When WMo₂ [Fmmm] is calculated with PET-MAD-S 1.6 (machine-learned potential), the atomic volume is 15.9 Å3/atom.

When a Pd substitutional on Pt (Pd_Pt) (site 2 of 2) in Fe₂Pt₃Ni₃ [Pmm2] (Pd doping level: 8.33%) is calculated with DFT-PBEsol, the D(E) averaged from about 0.4 eV below to about 0.4 eV above EF is 0.912 states/eV per atom, the DOS spin polarization near EF is -48.96 %, the net μ_spin per cell is 37.63 Bohr magnetons and the highest spin magnetic moment among all atomic sites is 3.048 Bohr magnetons.

When a neutral Ge vacancy defect (v_Ge) in GeO₂ [Pa-3] (supercell size: 24 atoms, chemical potential limit: O-rich) is calculated with PBE+D3(BJ) (remark: doubtful: it includes the strain energy of another functional's geometry), the formation energy is 5.29 eV.

As measured, NaFeO2 (β, Pna21) has an ordered moment of 4.2 μB (for Fe, 290 K). When alpha-NaFeO₂ [R-3m] is calculated with DFT-PBE (remark: not the ground state), the D(E) averaged from about 0.2 eV below to about 0.2 eV above EF is 0.347 states/eV per atom, the mean magnitude of the group velocity on the Fermi surface is 1.130 10⁵ m/s, the DOS spin polarization near EF is 1.61 % and the highest spin magnetic moment among all atomic sites is 3.823 Bohr magnetons.

When In₃Ga₄As₇ [Cm] is calculated with hybrid DFT (HSE06), the calculated largest energy gap near the Fermi level is 0.281 eV and the calculated gap between the highest occupied and lowest unoccupied levels is 0.281 eV.

When a N substitutional on O (N_O) (4-fold site) in InAl₃O₆ [R3] (N doping level: 16.7%) is calculated with DFT-PBEsol, the net μ_spin per cell is 1 Bohr magnetons and the highest spin magnetic moment among all atomic sites is 0.551 Bohr magnetons.

When the (100) Sc₅AlN₆ surface [C2/m] (13.2 Å thick layer) is calculated with DFT-PBE, the conduction band minimum below the vacuum level is 3.27 eV.

When Li₄SiGeO₆ [Cm] is calculated with DFT-PBEsol, the ΔHf is -2.33 eV/atom.

We ran MACE-MPA-0 (machine-learned potential) on YScInN₃ [P2/m] and found that its atomic volume is 13.2 Å3/atom.

When a neutral As vacancy defect (v_As) (site 2 of 6) in In₂Al₅PAs₆ [P1] (periodic cell with 28 atoms) is calculated with DFT-PBE, the avg. 1NN radial relaxation around the defect (+ outward, − inward) is -0.149 Å and the largest displacement of a host atom is 0.896 Å.

When a 2D slab of W₂Mo₂S₇Se [Pm] (2-layer) is calculated with PBE+D3(BJ), the cleaving energy is 0.57 J/m².

When a neutral O interstitial (Oᵢ) in rutile SnO₂ (supercell size: 24 atoms, chemical potential limit: Sn-rich) is calculated with PET-OMat-S+D3(BJ) (machine-learned potential), the formation energy is 4.94 eV.